Computed values

Compound & Symmetry & System & Method & Result \\
\hline
Ru4CuAl5 & P4/mmm & (101) surface, 11.8 Å film & PBEsol & density of states within about 0.2 eV of the Fermi energy 0.690 states/eV per atom \\
Co2Si3 & #164 & (0001) surface, 18.5 Å film & PBEsol & density of states within about 0.2 eV of the Fermi energy 0.375 states/eV per atom; spin polarization P close to the Fermi level 17.95 %; largest atomic spin magnetic moment 0.376 μB \\
Sc5NiAg4 & #123 & (110) surface, 9.3 Å film & HSE06 & density of states within about 0.2 eV of the Fermi energy 0.725 states/eV per atom \\
FeCoPdNi & #99 & - & HSE06 & density of states within about 0.2 eV of the Fermi energy 0.411 states/eV per atom; spin polarization P close to the Fermi level -47.31 %; largest atomic spin magnetic moment 3.324 μB \\